First-principles data

clinopyroxene calcium magnesium metasilicate, (001) in-plane biaxial strain of +2%, no out-of-plane cell relaxation; DFT-r2SCAN; average nearest-neighbor distance 1.740 angstrom; shortest bond length from O to its first coordination sphere 1.599 angstrom; first-shell O bond distance (max.) 1.689 angstrom
Hf$_2$P (P$\bar{6}$2m, #189), constrained to the Ti$_2$P lattice; DFT-PBEsol; average nearest-neighbor distance 2.501 angstrom; average Hf-site bond length (first coordination sphere) 2.684 angstrom
spinel copper cobalt sulfide, (001) in-plane biaxial strain of +1.6%, no out-of-plane cell relaxation; DFT-PBE; average nearest-neighbor distance 2.271 angstrom; shortest bond length from S to its first coordination sphere 2.266 angstrom; first-shell S bond distance (max.) 2.300 angstrom
Ga4Al3N4As3 (Cm), on the lattice of Ga4Al3N4P3; DFT-PBEsol; average nearest-neighbor distance 2.007 angstrom; average of the 4 shortest interatomic distances from the As site 2.357 angstrom
WSnTe4, sheet; DFT-PBEsol; average nearest-neighbor distance 2.767 angstrom; distance between the outermost atomic planes 3.688 angstrom; unit cell dimension a 3.481 angstrom; b-axis lattice constant 7.238 angstrom; average of the 6 shortest interatomic distances from the Sn site 3.042 angstrom
Cu2Sc3GaO8 (R-3m), +3% biaxial strain in the (11-20) plane, other dimensions held; DFT-PBE; average nearest-neighbor distance 2.046 angstrom; shortest bond length from Cu to its first coordination sphere 2.015 angstrom; first-shell Cu bond distance (max.) 2.324 angstrom
B3N2As (C2/m), on the lattice of B3N2P; rev-vdW-DF2; average nearest-neighbor distance 1.554 angstrom; average of the 3 shortest interatomic distances from the As site 2.129 angstrom
Sn$_2$TiS$_3$Se$_3$, atomically thin sheet, uniaxial Δa/a$_0$ = +1%, with a the shortest lattice vector; DFT-r2SCAN; average nearest-neighbor distance 2.531 angstrom; distance between the outermost atomic planes 2.939 angstrom; shortest bond length from S to its first coordination sphere 2.394 angstrom; first-shell S bond distance (max.) 2.644 angstrom; in-plane strain perpendicular to the loading direction -0.300 %
AlGa$_3$P$_2$As$_2$ (Amm2, #38), +2.4% axial strain along [010] at fixed cross-section; DFT-PBE; average nearest-neighbor distance 2.434 angstrom; shortest bond length from Al to its first coordination sphere 2.406 angstrom; first-shell Al bond distance (max.) 2.488 angstrom
antimony (Sb), atomically thin sheet; DFT-PBEsol; average nearest-neighbor distance 2.820 angstrom; distance between the outermost atomic planes 2.791 angstrom; unit cell dimension a 4.347 angstrom; b-axis lattice constant 4.686 angstrom; average of the 3 shortest interatomic distances from the Sb site 2.884 angstrom
ordered W$_{0.5}$Mo$_{0.5}$O$_3$ (Pc, #7), +2.4% shear deformation between [001] and [010]; DFT-r2SCAN; average nearest-neighbor distance 1.787 angstrom; shortest bond length from O to its first coordination sphere 1.725 angstrom; first-shell O bond distance (max.) 1.917 angstrom
Nb$_3$TaAs$_2$P$_2$ (Cm, #8), (001) in-plane biaxial strain of +2%, no out-of-plane cell relaxation; DFT-r2SCAN; average nearest-neighbor distance 2.591 angstrom; shortest bond length from Ta to its first coordination sphere 2.562 angstrom; first-shell Ta bond distance (max.) 2.640 angstrom
InGaSbAs3 (P3m1), on the lattice of InGaAlAs3; DFT-PBE; average nearest-neighbor distance 2.508 angstrom; average of the 4 shortest interatomic distances from the Sb site 2.682 angstrom
MoW$_3$S$_7$Se (P3m1, #156), (0001) in-plane biaxial strain of +2%, no out-of-plane cell relaxation; PBE+D3(BJ); average nearest-neighbor distance 2.431 angstrom; shortest bond length from W to its first coordination sphere 2.417 angstrom; first-shell W bond distance (max.) 2.533 angstrom
ordered CoGe$_{0.25}$Si$_{0.75}$ (R3, #146), +2.25% shear deformation between [0001] and [11$\bar{2}$0]; DFT-PBEsol; average nearest-neighbor distance 2.304 angstrom; shortest bond length from Co to its first coordination sphere 2.283 angstrom; first-shell Co bond distance (max.) 2.786 angstrom
HfZrS$_2$Se$_2$, atomically thin sheet, constrained to the ZrPtS$_2$Se$_2$ lattice; DFT-PBE; average nearest-neighbor distance 2.564 angstrom; distance between the outermost atomic planes 3.331 angstrom; average of the 6 shortest interatomic distances from the Hf site 2.599 angstrom
Co$_3$Fe$_3$Si$_2$ (R3m, #160), (0001) in-plane biaxial strain of -4.5%, no out-of-plane cell relaxation; DFT-PBEsol; average nearest-neighbor distance 2.305 angstrom; shortest bond length from Si to its first coordination sphere 2.298 angstrom; first-shell Si bond distance (max.) 2.435 angstrom
ZrTe$_2$I$_2$, atomically thin sheet; DFT-r2SCAN; average nearest-neighbor distance 2.858 angstrom; distance between the outermost atomic planes 4.737 angstrom; unit cell dimension a 7.492 angstrom; b-axis lattice constant 13.50 angstrom; average of the 8 shortest interatomic distances from the Zr site 3.018 angstrom
CdPb$_3$S$_4$ (R$\bar{3}$m, #166), constrained to the Pb$_3$CdSe$_4$ lattice; DFT-PBEsol; average nearest-neighbor distance 2.968 angstrom; average of the 6 shortest interatomic distances from the S site 2.995 angstrom
ordered InAs$_{0.25}$Sb$_{0.75}$ (R3m, #160), constrained to the Ga$_4$AsSb$_3$ lattice; DFT-PBEsol; average nearest-neighbor distance 2.583 angstrom; average of the 4 shortest interatomic distances from the In site 2.604 angstrom
ordered Zr$_{0.25}$Hf$_{0.75}$Si (Pmm2, #25), constrained to the ZrTi$_3$Si$_4$ lattice; DFT (LDA); average nearest-neighbor distance 2.590 angstrom; average Hf-site bond length (first coordination sphere) 2.776 angstrom
Ta3Mo3N4 (P4mm), +6.75% shear strain between [110] and [001]; DFT-PBE; average nearest-neighbor distance 2.164 angstrom; shortest bond length from Ta to its first coordination sphere 2.166 angstrom; first-shell Ta bond distance (max.) 2.284 angstrom
Fe2Co4InAl (R-3m), +3.6% biaxial strain in the (0001) plane, other dimensions held; DFT-PBEsol; average nearest-neighbor distance 2.424 angstrom; shortest bond length from Co to its first coordination sphere 2.386 angstrom; first-shell Co bond distance (max.) 3.056 angstrom
arsenic trisulfide (As$_2$S$_3$), atomically thin sheet, constrained to the As$_2$Se$_3$ lattice; DFT-PBE; average nearest-neighbor distance 2.364 angstrom; distance between the outermost atomic planes 5.004 angstrom; average S-site bond length (first coordination sphere) 2.483 angstrom